{"formula": "amorphous HfO2 surface with 6.7 F atoms per nm²", "case": "reaction [C4H9S]* + MoO2Cl2 → Cl* + [C4H9S]MoO2Cl at a full inhibitor layer of butanethiol (bound by BuSH + F* → C4H9S* + HF; 4.2 per nm²), slab cell with a surface area of 1.19 nm²", "xc": "HSE06-D3(BJ)//r²SCAN+rVV10", "remark": "not checked against measurements; an unconfirmed saddle; one patch of a glass that a learned potential made; the slab has a lower form", "transition-state energy relative to the separated reactants [eV]": -0.94, "reaction barrier from the adsorbed state [eV]": 0.26}